Computed values

r2SCAN gives hexagonal Ir3PrB2 (P6/mmm) a rigidity modulus of 76.2 GPa, a Young's modulus of 206 GPa, a transverse contraction ratio of 0.35, a crystallographic density D_x of 14.8 g cm⁻³, a bulk modulus of 207 GPa and a universal anisotropy index A^U of 15. r2SCAN gives HfZr2IrAu2In3 (Amm2) an E_form of -0.6 eV atom⁻¹. r2SCAN+rVV10 predicts that monoclinic C14H14N6O (Cc) has an occupation n_2p per N atom of 3.2 and an occupied N 2p band centre relative to the VBM of -4.13 eV. r2SCAN gives monoclinic Zn3Ti4Zr2N3 (C2/c) an occupation n_4d per Zr atom of 3.0, an E_F-referenced center of mass of the occupied Zr 4d partial DOS of -2.36 eV, an occupation n_3d per Ti atom of 2.8, an E_F-referenced center of mass of the occupied Ti 3d partial DOS of -2.44 eV, an occupation n_3d per Zn atom of 9.9 and an E_F-referenced center of mass of the occupied Zn 3d partial DOS of -7.13 eV. r2SCAN predicts that tetragonal PtIr2Nb (P4/mmm) has a single-crystal elastic constant C11 of 501 GPa, a single-crystal elastic constant C12 of 217 GPa, a single-crystal elastic constant C13 of 228 GPa, a single-crystal elastic constant C33 of 504 GPa, a single-crystal elastic constant C44 of 205 GPa and a single-crystal elastic constant C66 of 208 GPa. HSE06 predicts that monoclinic CuFeCm2O6 (P21/c) has a largest absolute value of the integrated magnetization in a Cm atomic sphere of 6.42 Bohr magnetons, a largest absolute integrated magnetization in any Fe atomic sphere of 3.88 Bohr magnetons and a largest absolute integrated magnetization in any Cu atomic sphere of 1.00 Bohr magnetons. r2SCAN gives monoclinic In4Mg7Sr3 (C2/m) a rigidity modulus of 22.4 GPa, a Young's modulus of 55.6 GPa, a transverse contraction ratio of 0.24, a crystallographic density D_x of 3.80 g cm⁻³, a bulk modulus of 35.3 GPa and a universal anisotropy index A^U of 1.1. r2SCAN predicts that monoclinic Zn7Ni4Y3 (C2/m) has an atomic volume of 16 Å³ per atom. r2SCAN+rVV10 predicts that C10H10N5O6V (P-1) has a Bader volume averaged over V sites of 6.8 Å^3, a Bader volume averaged over C sites of 8.6 Å^3, a Bader volume averaged over O sites of 17.0 Å^3, a Bader volume averaged over N sites of 14.8 Å^3 and a Bader volume averaged over H sites of 4.5 Å^3. r2SCAN predicts that tetragonal Al5CoMn4 (P4/mmm) has a magnetic moment of 0.0 μB/atom. r2SCAN gives tetragonal IrSc2Ge2 (P4/mbm) a ⟨q_Bader⟩(Sc) of 1.54 e, a ⟨q_Bader⟩(Ir) of -1.38 e and a ⟨q_Bader⟩(Ge) of -0.85 e. r2SCAN predicts that tetragonal Rh3Ni (I4/mmm) has a CIE L* of 92, an a* of -1, a b* of 4 and a C*_ab of 4. r2SCAN gives orthorhombic AuAg5La6 (Cmmm) a bulk resistivity times mean free path along the axis where the product is largest of 15.8 ×10⁻¹⁶ Ω m². r2SCAN shifted to the HSE06 gap predicts that Na2Zn(CO3)2 (R-3) has a direct absorption onset at α = 1 μm⁻¹ of 6.44 eV, a calculated blueshift of the absorption onset from the bandgap of 0.69 eV, a direct absorption onset at α = 10 μm⁻¹ of 7.13 eV, a direct-transition absorption coefficient α(589 nm) of 0.00 per μm and a photovoltaic efficiency limit of a 0.5 μm film from direct optical transitions of 0.0 %. r2SCAN predicts that TiCoRh4Zn2 (P4/mmm) has a bulk resistivity times mean free path along the axis where the product is largest of 40.7 ×10⁻¹⁶ Ω m². r2SCAN predicts that stillwellite-type PrGeBO5 (P31) has a c-axis hole effective mass of 1.0 m₀.